formula  space group  functional  ab-plane hole mass [m₀]  effective hole mass along the crystallographic c axis [m₀]
hexagonal BiCO3F  P-62m, hexagonal  DFT (r2SCAN)  40  1.3